Computed values

We ran DFT (r2SCAN) on alpha-BeO (+2% biaxial strain in the (10-10) plane) and found that its lowest ω_opt(Γ) (< 0 if imaginary) is 329.8 cm-1, its direction-averaged lattice contribution to the thermal conductivity at 300 K is 257.6 W/(m K), its 300 K lattice thermal conductivity (LTC) transverse to the c axis is 266.4 W/(m K), its c-axis component of the lattice thermal conductivity tensor at 300 K is 240.1 W/(m K) and its isotropic average of the lattice thermal conductivity tensor at 300 K in the absence of isotopic disorder is 262.8 W/(m K). In the lab, unstrained BeO (P63mc) shows a thermal conductivity of 250 W/(m K) (approximate). In the lab, unstrained BeO (alpha, P63mc) shows a thermal conductivity of 2.72 W/(cm K) (300 K). In the lab, unstrained BeO (bromellite, P63mc) shows a thermal conductivity of 370 W/(m K) (in the basal plane).
When orthorhombic BeTe3Zn2 in Imm2 is calculated with optB88-vdW, the calculated lowest direct bandgap is 1.665 eV.
When monoclinic As2BaGeO8 in C2/m is calculated with DFT (r2SCAN), the formation energy is -1.93 eV atom⁻¹.
We ran PBEsol+DMFT on orthorhombic HfN3TiZr in Imm2 and found that its largest long-lived d-shell local moment in the paramagnetic state is 0.148 μB, its largest instantaneous d-shell moment m_inst is 1.446 μB and its quasiparticle mass renormalization is 1.139.
We ran DFT (LDA) on tetragonal Pt2RhZn in P4/mmm and found that its formation energy is -0.26 eV atom⁻¹.
When orthorhombic Ag5CdHf6 in Cmm2 is calculated with DFT (r2SCAN) (remark: without LO-TO splitting), the highest phonon wavenumber at q = 0 (without LO–TO splitting) is 168 cm-1.
When AuCu3Li4 in P4/mmm is calculated with SG4, the DOS within ~0.2 eV of E_F is 0.286 states/eV per atom.
We ran DFT (r2SCAN) on orthorhombic Ga3N5Sc2 in Imm2 and found that its lowest ω_opt(Γ) (< 0 if imaginary) is 119.2 cm-1.
We ran N12 on rhombohedral CdCu2Sr in R-3m and found that its lowest ω_opt(Γ) (< 0 if imaginary) is 77.33 cm-1.
We ran DFT (r2SCAN) on orthorhombic CdS4Zn3 in Amm2 (remark: without LO-TO splitting) and found that its highest phonon wavenumber at q = 0 (without LO–TO splitting) is 334 cm-1.
We ran EAM (force field) on L12 FeNi3 in Pm-3m (remark: without LO-TO splitting) and found that its highest phonon wavenumber at q = 0 (without LO–TO splitting) is 311 cm-1.
When InGa5P5Sb in P3m1 (-1.2% biaxial strain in the (0001) plane) is calculated with GFN1-xTB (tight binding), the lowest ω_opt(Γ) (< 0 if imaginary) is 25.81 cm-1.
We ran HSEsol on cubic MnRhSiTi in F-43m (remark: without LO-TO splitting) and found that its highest phonon wavenumber at q = 0 (without LO–TO splitting) is 326 cm-1.
When W2Se3Te in P-6m2 is calculated with rVV10, the formation energy is -0.31 eV atom⁻¹.
We ran OFR2 on trigonal Al5Ru in P-3m1 and found that its atomic volume is 15.3 Å3/atom.
When Nb2AsP in Pc (+3.6% shear strain between [100] and [010]) is calculated with DFT (LDA), the calculated electronic band gap is 0.00 eV.